Simulation summary

[PBEsol on HSE06 geometries] monoclinic HfO2 (P21/c), Mg on Hf's site next to Ta on Hf's site, charge -2, spin 1/2, about C1 symmetry, nucleus: Hf with 7 O at 2.05 to 2.24 Å, 3.43 Å from the atom with the most spin: net unpaired spin inside the atomic Voronoi polyhedron = 0.012 electrons
[r2SCAN on HSE06 geometries] 4H-SiC, Ga_Si–Mg_Si complex, 4H polytype, charge -1, spin 1, on the hexagonal site of Si and the quasi-cubic site of Si, about C1 symmetry, nucleus: Si with 4 C at 1.85 to 1.89 Å, 3.76 Å from the atom with the most spin (remark: the ground state is unsure): net unpaired spin inside the atomic Voronoi polyhedron = 0.001 electrons
[DD-PBE0 on HSE06 geometries] diamond cubic Si, Bi_Si–Va_Si complex, charge 0, spin 1/2, about Cs symmetry, nucleus: Bi with 3 Si at 2.71 Å, part of the defect, 3.35 Å from the atom with the most spin (remark: the ground state is unsure; may be spin-contaminated): net unpaired spin inside the atomic Voronoi polyhedron = 0.013 electrons
[DD-PBE0 on HSE06 geometries] Ge-I, Cu_Ge, at the measured lattice, charge -2, spin 1/2, about Cs symmetry, nucleus: Ge with 4 Ge at 2.45 to 2.47 Å, 5.95 Å from the atom with the most spin, mean of 2 alike (remark: probably depends on the cell's size; sensitive to the k-mesh): net unpaired spin inside the atomic Voronoi polyhedron = 0.035 electrons
[PBEsol on HSE06 geometries] zinc-blende GaAs, Mn_Ga, charge -1, spin 5/2, about Td symmetry, nucleus: Mn with 4 As at 2.51 Å, part of the defect and with the most spin: net unpaired spin inside the atomic Voronoi polyhedron = 4.380 electrons
[HSE06] rutile SnO₂ (P4₂/mnm), Zn_Sn, charge +1, spin 3/2, about Cs symmetry, nucleus: Sn with 6 O at 2.00 to 2.16 Å, 2.16 Å from the atom with the most spin, mean of 2 alike (remark: a lower, rearranged state exists): net unpaired spin inside the atomic Voronoi polyhedron = -0.006 electrons, s contribution to the site's PAW-sphere spin magnetisation = -0.004 electrons, integrated p spin density inside the atomic PAW sphere = -0.007 electrons, d-projected spin magnetization within the atom's PAW sphere = -0.002 electrons, f-electron spin density integrated over the atomic PAW sphere = 0.001 electrons
[DD-PBE0 on HSE06 geometries] ordered Hf₀.₅Zr₀.₅O₂ (Pc), Sc_Hf, polar orthorhombic phase, Hf and Zr in alternate (001) planes, charge 0, spin 1/2, about C1 symmetry, nucleus: Sc with 7 O at 2.11 to 2.32 Å, part of the defect, 2.16 Å from the atom with the most spin (remark: a lower, rearranged state exists): net unpaired spin inside the atomic Voronoi polyhedron = -0.011 electrons
[r2SCAN on HSE06 geometries] beta-Si₃N₄ (P6₃/m), C_Si–Hf_Si complex, charge -3, spin 1/2, about C1 symmetry, nucleus: Hf with 5 N at 2.03 to 2.32 Å, part of the defect, 3.17 Å from the atom with the most spin: net unpaired spin inside the atomic Voronoi polyhedron = 0.068 electrons
[DD-PBE0 on HSE06 geometries] w-AlN, C_N–C_N complex, charge +3, spin 1/2, about Cs symmetry, nucleus: Al with 3 N at 1.81 to 2.19 Å, 2 C at 1.93 to 2.24 Å and 2 Al at 2.61 Å, 2.24 Å from the atom with the most spin: net unpaired spin inside the atomic Voronoi polyhedron = 0.104 electrons
[PBEsol on HSE06 geometries] zinc-blende Si₀.₅Ge₀.₅ (F4̄3m), Mn_Si, an ordered alloy, charge +1, spin 1, about Td symmetry, nucleus: Si with 4 Ge at 2.40 Å, 6.8 Å from the atom with the most spin, mean of 12 alike (remark: may be spin-contaminated): net unpaired spin inside the atomic Voronoi polyhedron = -0.003 electrons
[PBEsol on HSE06 geometries] alpha-quartz SiO₂ (P3₂21), Sn_Si–Liᵢ complex, charge 0, spin 1/2, about C1 symmetry, nucleus: Si with 4 O at 1.59 to 1.62 Å, 3.22 Å from the atom with the most spin: net unpaired spin inside the atomic Voronoi polyhedron = 0.005 electrons
[DD-PBE0 on HSE06 geometries] Si2N2O (Cmc21), Al on Si's site next to O on N's site, charge +1, spin 1/2, about C1 symmetry, nucleus: Si with 1 O at 1.60 Å and 3 N at 1.70 to 1.76 Å, 1.76 Å from the atom with the most spin: net unpaired spin inside the atomic Voronoi polyhedron = -0.006 electrons
[DD-PBE0 on HSE06 geometries] zinc-blende GaP (F-43m), N on P's site next to a vacancy of P, charge 0, spin 1/2, about C1 symmetry, nucleus: Ga with 4 P at 2.36 to 2.37 Å, 3.93 Å from the atom with the most spin (remark: this charge is never the stable one): net unpaired spin inside the atomic Voronoi polyhedron = 0.019 electrons
[DD-PBE0 on HSE06 geometries] rutile TiO₂ (P4₂/mnm), Tc_Ti, charge 0, spin 3/2, about D2h symmetry, nucleus: Tc with 6 O at 1.99 to 2.00 Å, part of the defect and with the most spin: net unpaired spin inside the atomic Voronoi polyhedron = 2.252 electrons
[HSE06] hexagonal La2O3 (P-3m1), F on O's site next to Ge on La's site, charge -1, spin 1/2, on the O site with 4 La at a mean 2.39 Å, about C1 symmetry, nucleus: F with 3 La at 2.45 to 2.50 Å and 2 O at 2.79 to 2.80 Å, part of the defect, 3.21 Å from the atom with the most spin (remark: this charge is never the stable one): net unpaired spin inside the atomic Voronoi polyhedron = 0.006 electrons, integrated p spin density inside the atomic PAW sphere = 0.001 electrons
[r2SCAN on HSE06 geometries] monoclinic ZrO₂, Al_Zr–Cl_O complex, charge -1, spin 1/2, on the O site with 3 Zr at a mean 2.09 Å, about C1 symmetry, nucleus: Zr with 6 O at 2.11 to 2.29 Å and 1 Cl at 2.52 Å, with the most spin: net unpaired spin inside the atomic Voronoi polyhedron = 0.317 electrons
[r2SCAN on HSE06 geometries] zinc-blende InP (F-43m), In on P's site, charge +2, spin 1, about C3v symmetry, nucleus: P with 4 In at 2.54 to 2.59 Å, 3.99 Å from the atom with the most spin, mean of 3 alike (remark: the ground state is unsure): net unpaired spin inside the atomic Voronoi polyhedron = 0.047 electrons
[HSE06] tetragonal SrTiO3 (I4/mcm), Ag on Ti's site, charge -1, spin 1, about C1 symmetry, nucleus: Ag with 6 O at 2.07 to 2.09 Å, part of the defect and with the most spin (remark: some of the distortion may be the host's own): net unpaired spin inside the atomic Voronoi polyhedron = 0.877 electrons, s contribution to the site's PAW-sphere spin magnetisation = -0.008 electrons, integrated p spin density inside the atomic PAW sphere = -0.010 electrons, d-projected spin magnetization within the atom's PAW sphere = 0.915 electrons, f-electron spin density integrated over the atomic PAW sphere = -0.001 electrons